Simulation summary

crystal; case; functional; remark; result
polar orthorhombic (Pca21) HfO2 with Al on 3.12% of the cation sites, Gd on 3.12% of the cation sites and compensating vacancies on 1.56% of the O sites; stress-free, one quasi-random Hf30AlGdO63 cell, single domain, axis 1 the long one and 3 along the polarization as counted from fluorite; hybrid DFT (HSE06); not checked against measurements; "piezoelectric tensor element e33 -1.38 C m⁻²; piezoelectric tensor element e31 -2.04 C m⁻²; piezoelectric tensor element e32 -1.36 C m⁻²; piezoelectric tensor element e15 -0.32 C m⁻²; piezoelectric tensor element e24 0.58 C m⁻²"
wurtzite AlN with B on 16.7% of the cation sites; (0001) film at -3% biaxial strain, one quasi-random Al40B8N48 cell, single domain; DFT-LDA; "not checked against measurements; linear only in small strains; functionals disagree widely"; piezoelectric tensor element e33 0.24 C m⁻²
Hf₀.₅Zr₀.₅O₂:(V,N) in the polar Pca2₁ phase, 12.5% cation-site V and 6.25% anion-site N; 0 GPa, Hf₁₄Zr₁₄V₄O₆₀N₄ quasirandom supercell, single configuration, single domain, 1-axis on the long axis, 3-axis on the polarization vector as defined from cubic fluorite; r²SCAN+rVV10; not checked against measurements; "piezoelectric tensor element e33 -2.04 C m⁻²; piezoelectric tensor element e31 -3.03 C m⁻²; piezoelectric tensor element e32 -1.90 C m⁻²; piezoelectric tensor element e15 -0.51 C m⁻²; piezoelectric tensor element e24 0.60 C m⁻²"
wurtzite Al0.75Sc0.25N with Zr on 6.25% of the cation sites and compensating vacancies on 2.08% of the cation sites; (0001) film at -1% biaxial strain, one quasi-random Al32Sc12Zr3N48 cell, single domain; DFT (r2SCAN); not checked against measurements; "piezoelectric tensor element e33 2.45 C m⁻²; piezoelectric tensor element e31 -0.68 C m⁻²; piezoelectric tensor element e15 -0.27 C m⁻²; e31,f -2.01 C m⁻²"
calcium-doped Hf₀.₅Zr₀.₅O₂ in the polar Pca2_1 phase, Ca on 3.12% of cation sites with compensating V_O on 1.56% of O sites; (001) film with ε_xx = ε_yy = -3% in the film plane, one quasirandom Zr₁₆Hf₁₅CaO₆₃ supercell, monodomain, index 1 for the long axis, index 3 for the polarization direction relative to fluorite; DFT-LDA; "not checked against measurements; functionals disagree widely"; piezoelectric tensor element e33 -0.66 C m⁻²
polar orthorhombic (Pca21) ZrO₂; single-domain (011) epitaxial film at -1% in-plane biaxial strain, 1 ∥ long axis, 3 ∥ polarization defined relative to the fluorite phase; DFT (PBEsol); not checked against measurements; "piezoelectric tensor element e33 -1.59 C m⁻²; piezoelectric tensor element e31 -1.22 C m⁻²; piezoelectric tensor element e32 -1.69 C m⁻²; piezoelectric tensor element e15 -0.16 C m⁻²; piezoelectric tensor element e24 0.83 C m⁻²"
O-deficient orthorhombic Pca2_1 Hf₀.₅Zr₀.₅O₂ with uncompensated vacancies on 3.12% of the O sites; (001) film with ε_xx = ε_yy = +2% in the film plane, one quasirandom Hf₁₆Zr₁₆O₆₂ supercell, monodomain, index 1 for the long axis, index 3 for the polarization direction relative to fluorite; DFT (r2SCAN); not checked against measurements; "piezoelectric tensor element e33 -2.35 C m⁻²; piezoelectric tensor element e31 -2.98 C m⁻²; piezoelectric tensor element e32 -1.98 C m⁻²; piezoelectric tensor element e15 -0.57 C m⁻²; piezoelectric tensor element e24 0.48 C m⁻²"
wurtzite ZnO with Ca on 33.3% of the cation sites; stress-free, one quasi-random Zn32Ca16O48 cell, single domain; hybrid DFT (HSE06); not checked against measurements; "piezoelectric tensor element e33 1.75 C m⁻²; piezoelectric tensor element e31 -0.59 C m⁻²; piezoelectric tensor element e15 -0.37 C m⁻²; e31,f -1.94 C m⁻²"
AlN (wurtzite), Zn content 16.7% and Ti content 16.7% of cation sites; (0001)-oriented film at -1% biaxial strain, single Al₃₂Zn₈Ti₈N₄₈ special quasirandom structure, monodomain; DFT (r2SCAN); not checked against measurements; "piezoelectric tensor element e33 1.27 C m⁻²; piezoelectric tensor element e31 -0.58 C m⁻²; piezoelectric tensor element e15 -0.28 C m⁻²; e31,f -1.06 C m⁻²"
AlN (wurtzite), Zn content 8.33% and Hf content 8.33% of cation sites; (0001)-oriented film at -2% biaxial strain, single Al₄₀Zn₄Hf₄N₄₈ special quasirandom structure, monodomain; DFT-LDA; not checked against measurements; "piezoelectric tensor element e33 1.55 C m⁻²; piezoelectric tensor element e31 -0.83 C m⁻²; piezoelectric tensor element e15 -0.50 C m⁻²; e31,f -1.37 C m⁻²"
wurtzite GaN doped with 16.7% La on the cation sites; (0001)-oriented film at -3% biaxial strain, single Ga₄₀La₈N₄₈ special quasirandom structure, monodomain; DFT (PBEsol); not checked against measurements; "piezoelectric tensor element e33 0.50 C m⁻²; piezoelectric tensor element e31 -0.75 C m⁻²; piezoelectric tensor element e15 -0.65 C m⁻²; e31,f -0.93 C m⁻²"
Pca2₁ Hf₀.₅Zr₀.₅O₂ with 6.25% Ti on the cation sites; 0 GPa, Hf₁₅Zr₁₅Ti₂O₆₄ quasirandom supercell, single configuration, single domain, 1-axis on the long axis, 3-axis on the polarization vector as defined from cubic fluorite; DFT-LDA; not checked against measurements; "piezoelectric tensor element e33 -1.69 C m⁻²; piezoelectric tensor element e31 -1.61 C m⁻²; piezoelectric tensor element e32 -1.71 C m⁻²; piezoelectric tensor element e15 -0.28 C m⁻²; piezoelectric tensor element e24 0.80 C m⁻²"